Computed values

compound	symmetry	case	method	remark	result
Au$_7$Pd$_5$Ba	C2	-	optB88-vdW	-	DOS within ~0.4 eV of E$_F$ 0.502 states/eV per atom
Sr4Pt2Cu6PbAs7	Cm	middle pair	hybrid DFT (HSE06)	-	DOS within ~0.4 eV of E$_F$ 0.290 states/eV per atom
BaCa$_2$La$_3$Ge$_3$Sn$_3$	C2	-	DFT (PBEsol)	-	ΔH$_f$ -0.71 eV per atom
Mo$_3$TiZr$_2$N$_6$	P312	sulfur substituting for nitrogen, 1/18 substitution	GAM	doubtful: the cells may differ in a second way, such as a distortion that only some of them made, so their differences needn't come from the stated change	DOS within ~0.4 eV of E$_F$ 0.356 states/eV per atom
Co$_3$Si$_7$	Im$\bar{3}$m	indium substituting for silicon (4-fold site), 1/28 substitution	r2SCAN+rVV10	doubtful	substitution energy E$_{sub}$ 0.76 eV
ordered Zn$_{0.75}$Cd$_{0.25}$Se	Amm2	-	vdW-DF-cx	-	ΔH$_f$ -0.53 eV per atom
In$_3$Ti$_4$Hf$_2$	C2/m	(1 0 0)-oriented surface, slab thickness = 13.8 Å	DFT (r2SCAN)	-	E$_{vac}$ − E$_F$ 3.88 eV
PdNi$_3$Ti$_4$Hf$_4$	Pm	-	vdW-DF-cx	doubtful: it includes the strain energy of another functional's geometry	E$_{mix}$ (ref. HfTiNi and HfTiPd, both Pnma) 2.415 meV per atom